DFT results

Calculations on scheelite-type BaWO4 (I41/a) with r2SCANh yield a magnetization M of 0.00 μB per atom.